First-principles data

Calculations on the reaction [C2H3O2]* + Ru(tmm)(CO)3 → [C2H3O2]Ru(tmm)(CO)2* + CO (Ru(tmm)(CO)3 = tricarbonyl(trimethylenemethane)ruthenium) at a full inhibitor layer of acetic acid (bound by AcOH + OH* → C2H3O2* + H2O; 3.9 per nm²), less one molecule per cell, on a-Ta2O5 with a surface OH coverage of 4.7 per nm² (A = 1.27 nm², P = 10 Pa) with transition-state theory on optB88-vdW//r2SCAN+rVV10 (remark: not checked against measurements; from a constrained structure, not a true saddle; one patch of a glass that a learned potential made; the slab has a lower form; with estimated vibrations) yield an E_a(from adsorbed state, 250 °C) in the Arrhenius rate law of 1.75 eV, a log10 k_fwd (k_fwd in s⁻¹, adsorbed reactant) at 250 °C of -4.2, a log10 of the back-reaction rate constant in s⁻¹ at 250 °C of 9.0 and a log10 of the reaction probability at 250 °C of -9.5.
Calculations on the reaction HfCl4 → HfCl3* + Cl* at a full inhibitor layer of benzotriazole (bound by benzotriazole → C6H4N3* + ½ H2; 4.7 per nm²) on bare Cu(111) slab (A = 1.48 nm², P = 10 Pa) with transition-state theory on rev-vdW-DF2//r2SCAN+rVV10 (remark: not checked against measurements; from a constrained structure, not a true saddle; with estimated vibrations) yield an E_a(from adsorbed state, 250 °C) in the Arrhenius rate law of 2.58 eV, a log10 k_fwd (k_fwd in s⁻¹, adsorbed reactant) at 250 °C of -12.1, a log10 of the back-reaction rate constant in s⁻¹ at 250 °C of 12.4 and a log10(r_fwd / s⁻¹) per site at 250 °C, reverse reaction neglected of -22.8.
With transition-state theory on ωB97M-V//r2SCAN+rVV10, we obtain for the reaction Ge-H* + SiH4 → Ge-SiH3* + H2 on Ge(100)-(2×1):H with one H per dimer atom (A = 1.28 nm², P = 10 Pa) (remark: r2SCAN+rVV10 missed its lab check on sticking probabilities; other bonds change too) an E_a(from adsorbed state, 250 °C) in the Arrhenius rate law of 2.22 eV, a log10 k_fwd (k_fwd in s⁻¹, adsorbed reactant) at 250 °C of -9.6, a log10 of the back-reaction rate constant in s⁻¹ at 250 °C of -12.5 and a log10 of the reaction probability at 250 °C of -21.7.
With transition-state theory on optB88-vdW//r2SCAN+rVV10, we obtain for the reaction N-H* + Hf(NMe2)4 → N-Hf(NMe2)3* + HNMe2 (Hf(NMe2)4 = tetrakis(dimethylamido)hafnium) on AlN(0001) with every outermost Al atom capped, 75% by NH2 and 25% by NH3 (A = 1.00 nm², P = 10 Pa) (remark: r2SCAN+rVV10 missed its lab check on sticking probabilities; crowded by its periodic images; the polar slab has an unscreened field) an E_a(from adsorbed state, 250 °C) in the Arrhenius rate law of 0.70 eV, a log10 k_fwd (k_fwd in s⁻¹, adsorbed reactant) at 250 °C of 4.4 and a log10 of the reaction probability at 250 °C of -7.3.
Calculations on the reaction O-H* + WCl5 → O-WCl4* + HCl at a full inhibitor layer of bis(dimethylamino)dimethylsilane (bound by SiMe2(NMe2)2 + H* → SiC4H12N* + C2H7N; 2.1 per nm²), less one molecule per cell, on a-SiO2 with a surface OH coverage of 4.1 per nm² (A = 1.45 nm², P = 10 Pa) with transition-state theory on rev-vdW-DF2//r2SCAN+rVV10 (remark: not checked against measurements; one patch of a glass that a learned potential made; the reference layer relaxed to a lower form; the slab has a lower form; with estimated vibrations) yield an E_a(from adsorbed state, 400 °C) in the Arrhenius rate law of 1.04 eV, a log10 k_fwd (k_fwd in s⁻¹, adsorbed reactant) at 400 °C of 5.4, a log10 of the back-reaction rate constant in s⁻¹ at 400 °C of 9.3 and a log10 of the reaction probability at 400 °C of -6.5.
Calculations on the reaction O-H* + WF6 → O-WF5* + HF at a full inhibitor layer of bis(dimethylamino)dimethylsilane (bound by SiMe2(NMe2)2 + H* → SiC4H12N* + C2H7N; 1.8 per nm²), less one molecule per cell, on a-Al2O3 with a surface OH coverage of 7.2 per nm² (A = 1.11 nm², P = 10 Pa) with transition-state theory on optB88-vdW//r2SCAN+rVV10 (remark: not checked against measurements; one patch of a glass that a learned potential made; the slab has a lower form; with estimated vibrations) yield an E_a(from adsorbed state, 400 °C) in the Arrhenius rate law of 0.68 eV, a log10 k_fwd (k_fwd in s⁻¹, adsorbed reactant) at 400 °C of 8.2 and a log10 of the reaction probability at 400 °C of -3.1.
Calculations on the reaction MoCl5 → MoCl4* + Cl* at a full inhibitor layer of aniline (bound by aniline → C6H6N* + ½ H2; 3.4 per nm²) on bare WC(0001), ending in W (A = 0.88 nm², P = 10 Pa) with transition-state theory on rev-vdW-DF2//r2SCAN+rVV10 (remark: not checked against measurements; each molecule is taken to wait as the bound ion; from a constrained structure, not a true saddle; the adsorbed precursor is ionized, so this holds only at about one per cell; the top may be a constrained point on the way into the layer; with estimated vibrations) yield an E_a(from adsorbed state, 400 °C) in the Arrhenius rate law of 0.88 eV and a log10 k_fwd (k_fwd in s⁻¹, adsorbed reactant) at 400 °C of 4.4.
Calculations on the reaction [C5H7O2]* + Mo(NtBu)2(NMe2)2 → NMe2* + [C5H7O2]Mo(NtBu)2(NMe2)* (Mo(NtBu)2(NMe2)2 = bis(tert-butylimido)bis(dimethylamido)molybdenum) at a full inhibitor layer of acetylacetone (enol) (bound by Hacac → C5H7O2* + ½ H2; 2.7 per nm²) on bare W(110) slab (A = 1.48 nm², P = 10 Pa) with transition-state theory on optB88-vdW//r2SCAN+rVV10 (remark: not checked against measurements; a higher saddle may lie on the way; with estimated vibrations) yield an E_a(from adsorbed state, 250 °C) in the Arrhenius rate law of 3.78 eV, a log10 k_fwd (k_fwd in s⁻¹, adsorbed reactant) at 250 °C of -27.1, a log10 of the back-reaction rate constant in s⁻¹ at 250 °C of 1.9 and a log10(r_fwd / s⁻¹) per site at 250 °C, reverse reaction neglected of -33.5.
With transition-state theory on optB88-vdW//r2SCAN+rVV10, we obtain for the reaction [C4H9O3P]H* + MoCl5 → [C4H9O3P]MoCl4* + HCl at a full inhibitor layer of butylphosphonic acid (bound by BuPO3H2 + OH* → PC4H10O3* + H2O; 5.6 per nm²) on OH-covered Cu2O(100) (5.6 bridging OH per nm²), a model for native Cu oxide (A = 1.43 nm², P = 10 Pa) (remark: not checked against measurements; from a constrained structure, not a true saddle; the adsorbed precursor is ionized, so this holds only at about one per cell; with estimated vibrations) an E_a(from adsorbed state, 400 °C) in the Arrhenius rate law of 5.05 eV and a log10 k_fwd (k_fwd in s⁻¹, adsorbed reactant) at 400 °C of -24.7.
With transition-state theory on HSE06-D3(BJ)//r2SCAN+rVV10, we obtain for the reaction butanal → C4H8O* (in which the surface's Si-N bond parts) on amorphous Si3N4, surface groups: 4.3 NH2/nm² + 4.3 NH/nm² (A = 1.16 nm², P = 10 Pa) (remark: r2SCAN+rVV10 missed its lab check on sticking probabilities; its edge-sharing tetrahedra may be unusually reactive; one patch of a glass that a learned potential made; the slab has a lower form) an E_a(from adsorbed state, 250 °C) in the Arrhenius rate law of 0.80 eV, a log10 k_fwd (k_fwd in s⁻¹, adsorbed reactant) at 250 °C of 3.4, a log10 of the back-reaction rate constant in s⁻¹ at 250 °C of -3.1 and a log10(r_fwd / s⁻¹) per site at 250 °C, reverse reaction neglected of -3.1.
With transition-state theory on optB88-vdW//r2SCAN+rVV10, we obtain for the reaction Ru(EtCp)(dmpd) → Ru(EtCp)* + dmpd* (Ru(EtCp)(dmpd) = (2,4-dimethylpentadienyl)(ethylcyclopentadienyl)ruthenium) at a full inhibitor layer of bis(dimethylamino)dimethylsilane (bound by SiMe2(NMe2)2 → SiC4H12N* + C2H6N*; 1.1 per nm²), less one molecule per cell, on clean TiN (100) facet (A = 1.78 nm², P = 10 Pa) (remark: not checked against measurements; from a constrained structure, not a true saddle; its electronic state is in doubt; with estimated vibrations) an E_a(from adsorbed state, 250 °C) in the Arrhenius rate law of 2.37 eV and a log10 k_fwd (k_fwd in s⁻¹, adsorbed reactant) at 250 °C of -9.3.
Calculations on the reaction O-H* + Ru(EtCp)2 → O-Ru(EtCp)* + EtCpH (Ru(EtCp)2 = bis(ethylcyclopentadienyl)ruthenium) at a full inhibitor layer of bis(dimethylamino)dimethylsilane (bound by SiMe2(NMe2)2 + H* → SiC4H12N* + C2H7N; 2.0 per nm²), less one molecule per cell, on a-TiO2 with a surface OH coverage of 4.1 per nm² (A = 1.46 nm², P = 10 Pa) with transition-state theory on HSE06-D3(BJ)//r2SCAN+rVV10 (remark: not checked against measurements; from a constrained structure, not a true saddle; one patch of a glass that a learned potential made; with estimated vibrations) yield an E_a(from adsorbed state, 250 °C) in the Arrhenius rate law of 1.34 eV, a log10 k_fwd (k_fwd in s⁻¹, adsorbed reactant) at 250 °C of -0.2 and a log10 of the reaction probability at 250 °C of -15.6.
Calculations on the reaction MoCl5 → MoCl4* + Cl* at a full inhibitor layer of (dimethylamino)trimethylsilane (bound by SiMe3(NMe2) → SiC5H14N* + ½ H2; 1.8 per nm²), less one molecule per cell, on bare Pt(111) slab (A = 1.67 nm², P = 10 Pa) with transition-state theory on optB88-vdW//r2SCAN+rVV10 (remark: not checked against measurements; an unconfirmed saddle; its electronic state is in doubt; with estimated vibrations) yield an E_a(from adsorbed state, 400 °C) in the Arrhenius rate law of 0.17 eV, a log10 k_fwd (k_fwd in s⁻¹, adsorbed reactant) at 400 °C of 11.9 and a log10(r_fwd / s⁻¹) per site at 400 °C, reverse reaction neglected of 4.1.
With transition-state theory on optB88-vdW//r2SCAN+rVV10, we obtain for the reaction Cl* + SiHCl3 → H* + SiCl4 on Si(100)-(2×1), with one Cl on each dimer atom (1.18 nm² cell, gas at 10 Pa) (remark: r2SCAN+rVV10 missed its lab check on sticking probabilities) an E_a(from adsorbed state, 250 °C) in the Arrhenius rate law of 1.87 eV, a log10 k_fwd (k_fwd in s⁻¹, adsorbed reactant) at 250 °C of -6.6, a log10 of the back-reaction rate constant in s⁻¹ at 250 °C of -6.1 and a log10 of the reaction probability at 250 °C of -19.8.
Calculations on the reaction HfCl4 → HfCl3* + Cl* at a full inhibitor layer of acetic acid (bound by AcOH + OH* → C2H3O2* + H2O; 6.7 per nm²) on a-HfO2 with a surface OH coverage of 6.7 per nm² (A = 1.19 nm², P = 10 Pa) with transition-state theory on optB88-vdW//r2SCAN+rVV10 (remark: not checked against measurements; from a constrained structure, not a true saddle; one patch of a glass that a learned potential made; other bonds change too; with estimated vibrations) yield an E_a(from adsorbed state, 250 °C) in the Arrhenius rate law of 4.53 eV, a log10 k_fwd (k_fwd in s⁻¹, adsorbed reactant) at 250 °C of -30.5 and a log10 of the reaction probability at 250 °C of -35.2.
Calculations on the reaction [C5H7O2]* + Mo(CO)6 → [C5H7O2]Mo(CO)5* + CO at a full inhibitor layer of acetylacetone (enol) (bound by Hacac → C5H7O2* + ½ H2; 3.3 per nm²) on bare Mo(110) slab (A = 1.54 nm², P = 10 Pa) with transition-state theory on optB88-vdW//r2SCAN+rVV10 (remark: not checked against measurements; an unconfirmed saddle; with estimated vibrations) yield an E_a(from adsorbed state, 250 °C) in the Arrhenius rate law of 1.98 eV, a log10 k_fwd (k_fwd in s⁻¹, adsorbed reactant) at 250 °C of -10.1, a log10 of the back-reaction rate constant in s⁻¹ at 250 °C of 6.4 and a log10 of the reaction probability at 250 °C of -22.1.